## 4H-silicon carbide, Ti_Si-Cl_C complex, 4H polytype, charge +2, spin 1/2, on the quasi-cubic site of C and the quasi-cubic site of Si, about Cs symmetry, nucleus: Si with 3 C at 1.82 to 1.83 Å and 1 Cl at 2.28 Å, 3.9 Å from the atom with the most spin, mean of 2 alike
DD-PBE0 on HSE06 geometries results
net spin on the atom (in its Voronoi cell): 0.010 electrons

## monoclinic HfO2 (P21/c), Lu on Hf's site next to Lu on Hf's site, charge -1, spin 1/2, about C1 symmetry, nucleus: Lu with 7 O at 2.16 to 2.29 Å, part of the defect, 2.23 Å from the atom with the most spin
r²SCAN on HSE06 geometries results
remark: this charge is never the stable one
net spin on the atom (in its Voronoi cell): 0.008 electrons